Calculated properties

## elementary step cyclo[CH2CH2CH2CH2CH2CH2CH2CH]* → cyclo[CH2CH2CH2CH2CH2CH2CHCH]* + H* on the Ir(211) surface
harmonic transition-state theory on r²SCAN+rVV10//rev-vdW-DF2 results
remark: the same calculation in rev-vdW-DF2 missed its lab check on barriers
log10(k_f/s⁻¹) at 200 °C: 10.2
log10(k_f/s⁻¹) at 300 °C: 10.8
log10(k_f/s⁻¹) at 400 °C: 11.2
base-10 logarithm of the per-site reverse rate constant in s⁻¹ at 300 °C and unit coverages: 1.6